formula  symmetry  method  result
BaMg2In3  Cmcm  r2SCAN  ω_p 3.71 eV; Fermi-surface rms average of v_F 5.24 ×10⁵ m/s; ρλ 20.6 ×10⁻¹⁶ Ω m²; smallest principal plasma frequency 3.00 eV; maximum Drude plasma frequency 4.82 eV; ρλ along the most favorable axis 13.4 ×10⁻¹⁶ Ω m²
C₁₂H₁₆Br₂MnN₈  C2/c  r2SCAN+rVV10  net spin moment 0.1 μ_B/atom